Computed values

Within r2SCAN+rVV10//rev-vdW-DF2, F-precovered Mo(321) (10.8 F per nm²) with adsorbed Al(CH₃)₃ (periodic surface cell of 1.11 square nanometres) (remark: the same calculation in rev-vdW-DF2 missed its lab check on clean surfaces; a pose with a barely broken bond is lower; an adsorbed state may be short-lived; it may split as it lands; it binds differently on the clean surface) is found to have a change in E_ads with respect to the pristine surface (positive = less strongly bound) of 2.04 eV.